Computed values

Formula & Symmetry & Case & Theory & Remark & Result \\
\hline
β-gallium oxide & C2/m & complex of C replacing O and Ge replacing Ga, q = +1, sites: O (3 Ga at 1.84–1.94 Å) and Ga (4 O at 1.84–1.87 Å) & DFT (r2SCAN) & such values missed their lab check & initial-state shift in O 1s core-electron binding energy (ΔCEBE) from its perfect-crystal value, for a single atom 3.1 Å from the defect center 0.24 eV; initial-state shift in O 1s core-electron binding energy (ΔCEBE) from its perfect-crystal value, for a single atom 3.7 Å from the defect center 0.10 eV; initial-state shift in O 1s core-electron binding energy (ΔCEBE) from its perfect-crystal value, for a single atom 4.1 Å from the defect center 0.58 eV \\
monoclinic hafnium oxide & - & N interstitial defect, net charge +1 e & DFT (r2SCAN) & such values missed their lab check & initial-state shift in O 1s core-electron binding energy (ΔCEBE) from its perfect-crystal value, for a single atom 2.9 Å from the defect center 0.41 eV; initial-state shift in O 1s core-electron binding energy (ΔCEBE) from its perfect-crystal value, for a single atom 3.1 Å from the defect center 0.28 eV; initial-state O 1s BE shift vs. pristine bulk (one atom at 3.2 Å from the defect center, lower-valued of 2 distinct environments there) 0.14 eV; initial-state O 1s core-level binding energy shift relative to the pristine crystal for an atom 3.2 Å from the defect center (higher value of 2 inequivalent site types at that distance) 0.23 eV; initial-state shift in O 1s core-electron binding energy (ΔCEBE) from its perfect-crystal value, for a single atom 3.9 Å from the defect center 0.36 eV; initial-state shift in O 1s core-electron binding energy (ΔCEBE) from its perfect-crystal value, for a single atom 4.8 Å from the defect center 0.36 eV \\
HfZrO4 & Pc & Mg on Hf's site, polar orthorhombic phase, Hf and Zr in alternate (001) planes, charge -2 & DFT (r2SCAN) & such values missed their lab check & initial-state shift in O 1s core-electron binding energy (ΔCEBE) from its perfect-crystal value, for a single atom 3.6 Å from the defect center -0.29 eV \\
quartz-type germanium dioxide & - & complex of the O vacancy and a H interstitial defect, net charge +1 e & DFT (r2SCAN) & such values missed their lab check & initial-state O 1s core-level binding energy shift relative to the pristine crystal for an atom 2.8 Å from the defect center (higher value of 2 inequivalent site types at that distance) 0.75 eV; initial-state O 1s BE shift vs. pristine bulk (one atom at 2.9 Å from the defect center, lower-valued of 2 distinct environments there) 0.58 eV; initial-state O 1s core-level binding energy shift relative to the pristine crystal for an atom 2.9 Å from the defect center (higher value of 2 inequivalent site types at that distance) 0.71 eV; initial-state shift in Ge 2p core-electron binding energy (ΔCEBE) from its perfect-crystal value, for a single atom 3.0 Å from the defect center 1.22 eV; initial-state shift in Ge 2p core-electron binding energy (ΔCEBE) from its perfect-crystal value, for a single atom 3.3 Å from the defect center 0.71 eV; initial-state shift in O 1s core-electron binding energy (ΔCEBE) from its perfect-crystal value, for a single atom 3.4 Å from the defect center 0.79 eV \\
IGZO & P2/m & complex of Mg replacing Zn and a F interstitial defect, -1 charge state, Ga and Zn arranged in ordered rows & DFT (r2SCAN) & such values missed their lab check & initial-state O 1s core-level binding energy shift relative to pristine bulk for an atom 2.0 Å from the defect center (3rd highest value among 3 inequivalent site types at that distance) -1.10 eV; initial-state O 1s core-level binding energy shift relative to the pristine crystal for an atom 2.0 Å from the defect center (2nd highest value among 3 inequivalent site types at that distance) -1.02 eV; initial-state O 1s BE shift vs. pristine bulk (one atom at 2.0 Å from the defect center, highest-valued of 3 distinct environments there) -0.67 eV; initial-state shift in O 1s core-electron binding energy (ΔCEBE) from its perfect-crystal value, for a single atom 2.7 Å from the defect center -0.41 eV; initial-state shift in O 1s core-electron binding energy (ΔCEBE) from its perfect-crystal value, for a single atom 3.0 Å from the defect center -0.54 eV; initial-state O 1s BE shift vs. pristine bulk (one atom at 3.1 Å from the defect center, lower-valued of 2 distinct environments there) -0.92 eV \\
wurtzite zinc oxide & P6$_3$mc & complex of In replacing Zn and the O vacancy, net charge +1 e & DFT (r2SCAN) & such values missed their lab check & O 1s ΔBE (initial state, defective minus perfect crystal, 3-atom average at 2.6 Å from the defect center) 0.57 eV; initial-state shift in O 1s core-electron binding energy (ΔCEBE) from its perfect-crystal value, for a single atom 3.0 Å from the defect center 0.59 eV; O 1s ΔBE (initial state, defective minus perfect crystal, 3-atom average at 3.3 Å from the defect center) 0.50 eV; O 1s ΔBE (initial state, defective minus perfect crystal, 2-atom average at 3.7 Å from the defect center) 0.54 eV; O 1s ΔBE (initial state, defective minus perfect crystal, 2-atom average at 3.8 Å from the defect center) 0.51 eV \\
sapphire (alumina) & - & Pt replacing Al, net charge +1 e & DFT (r2SCAN) & such values missed their lab check & mean O 1s BE shift vs. defect-free bulk in the initial-state approximation (3 atoms 2.0 Å from the defect centre, lower-valued of 2 groups at this distance) 1.26 eV; initial-state O 1s core-level binding energy shift relative to the pristine crystal, averaged over 3 atoms at 2.0 Å from the defect center (higher value of 2 inequivalent site types at that distance) 1.62 eV; O 1s ΔBE (initial state, defective minus perfect crystal, 3-atom average at 3.2 Å from the defect center) 0.40 eV \\
monoclinic zirconia & P2$_1$/c & complex of Cl replacing O and a H interstitial defect, defect charge +2, O site with CN = 3, host d(O–Zr) = 2.05–2.16 Å & DFT (r2SCAN) & such values missed their lab check & initial-state shift in O 1s core-electron binding energy (ΔCEBE) from its perfect-crystal value, for a single atom 0.9 Å from the defect center 1.65 eV; initial-state shift in O 1s core-electron binding energy (ΔCEBE) from its perfect-crystal value, for a single atom 2.6 Å from the defect center 0.39 eV; initial-state shift in O 1s core-electron binding energy (ΔCEBE) from its perfect-crystal value, for a single atom 2.9 Å from the defect center 0.55 eV; O 1s ΔBE (initial state, defective minus perfect crystal, 2-atom average at 3.2 Å from the defect center) 0.36 eV; initial-state shift in O 1s core-electron binding energy (ΔCEBE) from its perfect-crystal value, for a single atom 3.3 Å from the defect center 0.60 eV; initial-state shift in O 1s core-electron binding energy (ΔCEBE) from its perfect-crystal value, for a single atom 3.6 Å from the defect center 0.33 eV \\
alpha-quartz silica & - & complex of As replacing Si and Ga replacing Si, net charge 0 e & DFT (r2SCAN) & such values missed their lab check & initial-state shift in O 1s core-electron binding energy (ΔCEBE) from its perfect-crystal value, for a single atom 0.8 Å from the defect center 0.92 eV; initial-state shift in O 1s core-electron binding energy (ΔCEBE) from its perfect-crystal value, for a single atom 2.3 Å from the defect center -0.86 eV; initial-state shift in O 1s core-electron binding energy (ΔCEBE) from its perfect-crystal value, for a single atom 2.4 Å from the defect center 1.50 eV; initial-state O 1s BE shift vs. pristine bulk (one atom at 2.8 Å from the defect center, lower-valued of 2 distinct environments there) -0.97 eV; initial-state O 1s core-level binding energy shift relative to the pristine crystal for an atom 2.8 Å from the defect center (higher value of 2 inequivalent site types at that distance) 1.50 eV; initial-state shift in O 1s core-electron binding energy (ΔCEBE) from its perfect-crystal value, for a single atom 2.9 Å from the defect center -0.98 eV \\
cubic yttrium oxide & Ia$\bar{3}$ & complex of a H interstitial defect and a H interstitial defect, net charge 0 e & DFT (r2SCAN) & such values missed their lab check & initial-state shift in O 1s core-electron binding energy (ΔCEBE) from its perfect-crystal value, for a single atom 1.3 Å from the defect center -0.10 eV; initial-state O 1s BE shift vs. pristine bulk (one atom at 2.4 Å from the defect center, lower-valued of 2 distinct environments there) -0.10 eV; initial-state O 1s core-level binding energy shift relative to the pristine crystal for an atom 2.4 Å from the defect center (higher value of 2 inequivalent site types at that distance) 1.75 eV; initial-state shift in O 1s core-electron binding energy (ΔCEBE) from its perfect-crystal value, for a single atom 3.1 Å from the defect center -0.13 eV; initial-state shift in O 1s core-electron binding energy (ΔCEBE) from its perfect-crystal value, for a single atom 3.6 Å from the defect center 0.26 eV; initial-state shift in O 1s core-electron binding energy (ΔCEBE) from its perfect-crystal value, for a single atom 4.0 Å from the defect center -0.14 eV \\
bixbyite indium oxide & Ia$\bar{3}$ & complex of Ga replacing In and interstitial O, defect charge +2, In site with CN = 6, host d(In–O) = 2.13–2.23 Å & DFT (r2SCAN) & such values missed their lab check & initial-state O 1s core-level binding energy shift relative to the pristine crystal for an atom 2.4 Å from the defect center (higher value of 2 inequivalent site types at that distance) 1.27 eV; initial-state shift in O 1s core-electron binding energy (ΔCEBE) from its perfect-crystal value, for a single atom 4.0 Å from the defect center 0.62 eV; initial-state O 1s BE shift vs. pristine bulk (one atom at 4.2 Å from the defect center, lower-valued of 2 distinct environments there) 0.57 eV; initial-state O 1s core-level binding energy shift relative to the pristine crystal for an atom 4.2 Å from the defect center (higher value of 2 inequivalent site types at that distance) 0.87 eV \\